At the RPBE on r2SCAN+rVV10 geometries level, an O-terminated RuO2(100) / HfO2 (001) (monoclinic, space group P21/c) / O-terminated RuO2(100) capacitor with shorted electrodes (8 cation planes thick, clamped to the polar phase's lattice, twofold axis a along the polar phase's long axis, rutile RuO2 strained to fit the film, single domain) (remark: not checked against measurements; an electrode reconstructed; an interface reacted; an energy is sensitive to spin; an electrode reconstructed in the reference capacitor) shows an energy relative to the same capacitor with the film in the polar phase of -45 meV per formula unit and a part of the energy relative to the polar capacitor that comes from the two interfaces and the field of 0.31 J/m².
According to spin-polarized r2SCAN+rVV10 on geometries relaxed without spin, a shorted capacitor of tetragonal (P42/nmc) ZrO2 (100) between RuAl(110) electrodes (8 cation planes thick, clamped to the polar phase's lattice, pseudocubic indices, fourfold axis in the plane along the polar phase's long axis, CsCl-type RuAl strained to fit the film, abrupt single-domain model) (remark: not checked against measurements) has an energy relative to the same capacitor with the film in the polar phase of 24 meV per formula unit.
According to r2SCAN+rVV10, a shorted capacitor of tetragonal (P42/nmc) Hf0.5Zr0.5O2 (100) between O-ended IrO2(100) electrodes (8 cation planes thick, ordered alloy, clamped to the polar phase's lattice, pseudocubic indices, fourfold axis in the plane along the polar phase's long axis, rutile IrO2 strained to fit the film, abrupt single-domain model) (remark: not checked against measurements; an electrode reconstructed; the reference film became distorted at an interface) has an energy relative to the same capacitor with the film in the polar phase of -17 meV per formula unit and a part of the energy relative to the polar capacitor that comes from the two interfaces and the field of -0.77 J/m².
According to r2SCAN+rVV10, a shorted capacitor of monoclinic (P21/c) Hf0.5Zr0.5O2 (001) between RuAl(110) electrodes (8 cation planes thick, ordered alloy, clamped to the polar phase's lattice, twofold axis a along the polar phase's long axis, CsCl-type RuAl strained to fit the film, abrupt single-domain model) (remark: not checked against measurements) has an energy relative to the same capacitor with the film in the polar phase of -21 meV per formula unit and a part of the energy relative to the polar capacitor that comes from the two interfaces and the field of 0.12 J/m².